First-principles data

## bixbyite In2O3 (space group Ia-3), N-on-O substitution complexed with a Ga-on-In substitution, charge +2, spin 1/2, on the In site with 6 O at a mean 2.19 Å, about C1 symmetry, nucleus: In with 6 O at 2.13 to 2.34 Å, 3.32 Å from the atom with the most spin
r²SCAN on HSE06 geometries results
quadrupole coupling eQVzz/h of ¹¹⁵In: 182 MHz
net spin on the atom (in its Voronoi cell): 0.011 electrons

## clean Al(111), C atom (in CO; bonded to O, and to Al of the surface) of the adsorbed product of the step Co(C5H5)(CO)* → Co(C5H5)* + CO* (earlier: CoCp(CO)2 dissociates at its bond to CO), surface coverage 0.91 nm⁻²
PBEsol ΔSCF on r²SCAN+rVV10 geometries results
remark: not checked against measurements; the product may have lower forms
core-level C 1s binding-energy shift (relative to C bonded to O and Co in gaseous CoCp(CO)2, after adding the adsorbate-free surface's work function): -3.00 eV

## wurtzite AlN, Li-on-Al substitution complexed with a B-on-Al substitution, charge -1, spin 1/2, about C1 symmetry, nucleus: B with 4 N at 1.60 to 1.67 Å, part of the defect, 1.6 Å from the atom with the most spin
HSE06 results
remark: in a test radical the isotropic part was over 25% off the all-electron value
isotropic ¹¹B hyperfine coupling a: -22.8 MHz
axial ¹¹B hyperfine coupling b (A∥ = a + 2b): 2.53 MHz

## alpha-MoTe2, Er-on-Mo substitution
r²SCAN+rVV10 with HSE06 band edges results
remark: the carriers may be the host's own; such peaks were too low in GaN; this method missed its lab check on levels
emission peak if radiative (electron capture at charge 0): 0.66 eV

## gaseous Ru(CH3CH(CH3)O)Cl3
ωB97M-V//ωB97X-D3(BJ) results
ground-state spin multiplicity: 1

## bare (110) surface of rutile TiO2, etch step *Ti + *OH + HF(g) → *Ti-F + H2O(g) (HF turning OH into H2O; once the site has reacted with 1 HF), 1.15 nm² surface cell
rev-vdW-DF2//r²SCAN+rVV10 results
remark: not checked against measurements; a better way to the gas may need less; no saddle was found; sensitive to the slab's thickness
overall barrier (largest rise from any state to a later one, desorption included): 1.49 eV

## the reaction Ni(CH2CHCH2)(Cp)* → Ni(CH2CCH2)(Cp)* + H* on Ni-terminated δ-Ni2Si(100) (axes b < a < c) precovered with 7.6 H per nm², 1.05 nm² cell
harmonic transition-state theory on RPBE//rev-vdW-DF2 results
remark: the layer rearranges into a higher form than its reference, and a lower one may exist; an adsorbate's ring lies on the surface, and has nearly left its metal; the surface itself rearranges; only an estimate, as no saddle converged; may be too fast, as any rise to the separated fragments isn't counted; the reactant is unbound in this method, so this means little
log10 of the forward rate constant in s⁻¹ (200 °C): 3.8
log10 of the forward rate constant in s⁻¹ (300 °C): 5.5
log10 of the forward rate constant in s⁻¹ (400 °C): 6.7

## a-In–Ga–Zn–O with cation ratio In:Ga:Zn = 5:1:6, H atom (of a hydroxyl; nearest O at 1.020 and 1.52 Å; its O has Zn at 2.05 Å (which has 4 O), In at 2.18 Å (6 O), In at 2.22 Å (5 O)) at interstitial H (charge +1; as a hydroxyl; nearest metals Zn at 2.2 Å, In at 2.5 Å, Zn at 2.5 Å, In at 2.5 Å and In at 2.6 Å)
r2SCAN results
remark: such values missed their lab check, which had only other elements; a learned potential made the glass
quadrupole coupling C_Q of ²H: 0.142 MHz
field-gradient asymmetry η: 0.07

## amorphous HfO2 with a surface OH density of 6.7 nm⁻², band of the O-H stretch of OH bonded to Hf (one mode per cell) at the reacting site before the step O-H* + SiMe3(NMe2) → O-SiMe3* + HNMe2, cell area 1.2 nm²
rev-vdW-DF2 results
remark: one small patch, and a learned potential made the glass
mean length of the stretching bonds: 0.969 Å

## polar orthorhombic (Pca21) ZrO2 with Y on 6.25% of the cation sites and W on 3.12% of the cation sites, stress-free, one quasi-random Zr29Y2WO64 cell, uniform polarization reversal with the polar and spacer layers swapping roles
LDA results
remark: not checked against measurements
switching barrier: 29.9 meV per formula unit
energy of the reversed state relative to the start, with the dopants left in place: 0.2 meV per formula unit
spontaneous polarization (half the charge switched along c): 55.7 μC/cm²

## α-cristobalite SiO2(101) with 4.9 single silanols per nm², band of the Mo-Cl stretch of Cl bonded to Mo (one mode per cell) at the reacting site after the step O-MoCl4* + H2O → O-MoCl3(OH)* + HCl (earlier: MoCl5 binds at O-H and loses Cl as HCl), 1.6 nm² cell
rev-vdW-DF2 results
remark: not checked against measurements; the product may have lower forms; less sure, as it couples to atoms that were held
infrared intensity (per cell, field normal to the surface): 40 km/mol

## bismuth in place of an nickel atom in amorphous Ni50Zr50, site average
r2SCAN results
remark: not checked against measurements; a learned potential made the glass; only 2 sites gave a value
substitution energy (against bulk Bi and bulk Ni): 0.96 eV